## a regular Si-Si bond near the interface of SiO2 on Si(001) (model 2), 1.9 Å into the Si from interface 1, total charge 0, reaction: Si-Si + NH3 → Si-NH2 + H-Si
DFT-r2SCAN results
remark: one path at one site in one model; an end point may not be fully relaxed; the path dips below its start; not checked against measurements
energy change of the reaction (products minus reactants): -0.06 eV

## amorphous In-Ga-Zn oxide (In:Ga:Zn = 2:1:3), O atom (neighbours Ga at 1.82 Å (which has 4 O), Zn at 1.99 Å (4 O), Zn at 2.04 Å (5 O), Zn at 2.23 Å (5 O)), defect-free, quenched sample 5, 1 eV broadening, energy scale calibrated to ZnO's measured peak
LAK with a full core hole on r²SCAN geometries results
remark: such values missed their lab check; a learned potential made the glass
O K-edge onset energy (σ = 0.25 Mb): 532.42 eV
O K-edge XAS centroid (528–548 eV): 538.39 eV
E_peak (O K-edge XAS, peak 1 of 3): 534.9 eV
O K-edge absorption peak energy (2nd of 3 peaks): 537.1 eV
O K-edge absorption peak energy (3rd of 3 peaks): 544.8 eV

## amorphous In-Ga-Zn-O (In:Ga:Zn = 1:4:1), O atom (bonded to 1 In and 3 Ga; 2.76 Å from the defect) at an O vacancy holding one H (charge +1; as H on metal; the missing O was bonded to 3 Ga and 1 Zn; nearest metals Ga at 1.8 Å, Ga at 2.0 Å, Ga at 2.4 Å, Zn at 2.6 Å and Ga at 3.6 Å)
DFT-r2SCAN results
remark: not checked against measurements; a learned potential made the glass; without the cell's charged background, about 0.2 eV higher per unit of positive charge; with the core hole its sign may differ
O 1s binding energy shift without final-state effects, relative to the O average in the defect-free film: -0.04 eV
initial-state chemical shift of the O 1s XPS binding energy from the same atom's defect-free value: 0.07 eV

## adsorbate-free (111) surface of CoSi2 with Si/Co/Si as its top three atomic layers, N atom (bonded to 2 C and Si, and to Si of the surface) of intact adsorbed SiH3(NMe2), θ = 0.91 nm⁻²
RPBE ΔSCF on r²SCAN+rVV10 geometries results
remark: not checked against measurements; at best metastable, as a reacted form is lower
core-level N 1s binding-energy shift (relative to N bonded to 2 C and Si in gaseous SiH3(NMe2), after adding the adsorbate-free surface's work function): 0.65 eV